Calculated properties

* hexagonal Cu5Si [P-62m], (10-10) surface plane, slab thickness = 7.6 Å: DFT-HSE06 (remark: doubtful: it includes the strain energy of another functional's geometry) surface energy σ 1.4 J m-2
* rhombohedral IrO3 [R-3c], (11-20) surface plane, slab thickness = 7.2 Å: DFT-PBEsol surface energy σ 1.0 J m-2
* monoclinic Au8CuGe2 [C2/m], (010) surface plane, slab thickness = 5.3 Å: DFT-r2SCAN surface energy σ 0.8 J m-2
* monoclinic AsIrSb [P2_1/c], (110) surface plane, slab thickness = 8.5 Å: r2SCAN+D3(BJ)-ATM surface energy σ 1.8 J m-2
* tetragonal InSe4Y8 [I4/m], (101) surface plane, slab thickness = 3.8 Å: PET-OMat-S (machine-learned potential) surface energy σ 0.9 J m-2
* hexagonal N2WZn [P6_3/mmc], (11-20) surface plane, slab thickness = 4.3 Å: r2SCAN+SOC (remark: doubtful: it includes the strain energy of another functional's geometry) surface energy σ 2.6 J m-2
* orthorhombic IrLa2Mg4Rh [Amm2], (010) surface plane, slab thickness = 8.3 Å: PET-OMAD-S (machine-learned potential) surface energy σ 0.9 J m-2
* hexagonal CoGa3Ti2 [P6_3/mmc], (10-10) surface plane, slab thickness = 13.0 Å: DFT-r2SCAN surface energy σ 1.6 J m-2